Calculated properties

When interstitial Si at the Si core of the basal 90° Shockley partial in SiC (P63mc) (4H polytype, Burgers vector 1/3⟨1-100⟩, line along ⟨11-20⟩, glide plane (0001), core structure: glide set, with the double-period reconstruction, one defect per 12.3 Å of line) is calculated with r2SCAN meta-GGA (remark: this method missed its lab check in Si), the binding energy to the dislocation (positive if they attract, Fermi level 0.48 eV above the valence band) is 3.86 eV and the binding energy to the dislocation (positive if they attract, Fermi level 2.4 eV above the valence band) is 5.22 eV.